{"compound": "YOF(0001) (R-3m) on RbN3(100) (I4/mcm)", "method": "r2SCAN+rVV10 with HSE06 band edges", "valence-band offset (YOF minus RbN3) [eV]": -1.11, "conduction-band offset (YOF minus RbN3) [eV]": -0.01}
{"compound": "La2O3(0001) (P-3m1) on BaSiF6(11-20) (R-3m)", "method": "r2SCAN+rVV10 with HSE06 band edges", "valence-band offset (La2O3 minus BaSiF6) [eV]": 4.08, "conduction-band offset (La2O3 minus BaSiF6) [eV]": -0.96}
{"compound": "HfO2(001) (P4_2/nmc) on BaTiO3(100) (Amm2)", "method": "r2SCAN+rVV10 with HSE06 band edges", "valence-band offset (HfO2 minus BaTiO3) [eV]": -0.83, "conduction-band offset (HfO2 minus BaTiO3) [eV]": 1.96}
{"compound": "K2SnCl6(110) (Fm-3m) on NaCl(110) (Fm-3m)", "method": "r2SCAN+rVV10 with HSE06 band edges", "valence-band offset (K2SnCl6 minus NaCl) [eV]": -0.02, "conduction-band offset (K2SnCl6 minus NaCl) [eV]": -3.01}
{"compound": "ZrO2(100) (Pca2_1) on CaMnO3(010) (Pnma)", "method": "r2SCAN+rVV10 with HSE06 band edges", "valence-band offset (ZrO2 minus CaMnO3) [eV]": -1.40, "conduction-band offset (ZrO2 minus CaMnO3) [eV]": 2.19}
{"compound": "GeO2(10-10) (P3_121) on CaCO3(10-11) (R-3c)", "method": "r2SCAN+rVV10 with HSE06 band edges", "valence-band offset (GeO2 minus CaCO3) [eV]": -1.62, "conduction-band offset (GeO2 minus CaCO3) [eV]": -3.32}
{"compound": "Y2Si2O7(110) (C2/m) on ZnTe(110) (F-43m)", "method": "r2SCAN+rVV10 with HSE06 band edges", "valence-band offset (Y2Si2O7 minus ZnTe) [eV]": -2.93, "conduction-band offset (Y2Si2O7 minus ZnTe) [eV]": 1.66}
{"compound": "BN(110) (F-43m) on PbZrO3(100) (Pbam)", "method": "r2SCAN+rVV10 with HSE06 band edges", "valence-band offset (BN minus PbZrO3) [eV]": -1.68, "conduction-band offset (BN minus PbZrO3) [eV]": 0.58}